When S2 Sn1 Zn1 [Pm] (under biaxial strain of -4.5% in the (010) plane, other dimensions fixed) is calculated with rev-vdW-DF2, the strain energy is 21.38 meV atom⁻¹ and the mean in-plane stress σ_∥ (positive = tensile) is -3.240 GPa.

We ran DFT (LDA) on Al2 O3 [R3m] ([0001] axis strained by +2.4%, remaining dimensions unchanged) and found that its strain energy is 6.260 meV atom⁻¹ and its uniaxial stress (tension positive) is 9.341 GPa.

When a two-dimensional crystal of Pb1 S1 is calculated with PET-MAD-S 1.6 (machine-learned potential) (remark: without LO-TO splitting), the top zone-centre optical mode is 270 cm⁻¹.

When Sr3HfTiO7 [I4mm] (+2.4% uniaxial strain along [100], other dimensions held) is calculated with DFT-PBEsol, the strain energy is 6.500 meV atom⁻¹ and the uniaxial stress (tension positive) is 6.410 GPa.

When Co2 Ru1 Si1 [Fm3̄m] is calculated with DFT-PBEsol, the magnetic moment per atom is 1.0 μB per atom.

We ran PBE+D3 on MgZnAl4O8 [F-43m] and found that its effective mass of electrons is 0.35 mₑ.

We ran DFT-r2SCAN on Fe3 Ge1 [Pm3̄m] and found that its magnetic moment per atom is 1.9 μB per atom. When Fe3 Ge1 (Pm-3m) is measured, the saturation moment per atom is 1.65 μB (cubic L1_2 (ε1), 0 K).

We ran PW91 on As2 Ta1 [C2/m] (+1.6% (010) biaxial strain) and found that its mean atomic volume is 19 A^3/atom.

When PbSiC2 [P3m1] is calculated with DFT-PBEsol, the min. optical phonon freq. at Γ (imag. as negative) is 51.63 cm⁻¹.

We ran DFT-PBEsol on Ge1 O3 Ti1 [I4/m] (at 0.5 GPa) and found that its hole effective mass m_h* harmonically averaged over directions is 1.034 mₑ.

When Ge2 S1 Se3 [P3m1] is calculated with PBE+D3(BJ) (remark: without LO-TO splitting), the top zone-centre optical mode is 347 cm⁻¹.

We ran DFT-PBE on Cd3 S1 Te2 [Cm] (at 0.5 GPa) and found that its mean atomic volume is 32 A^3/atom.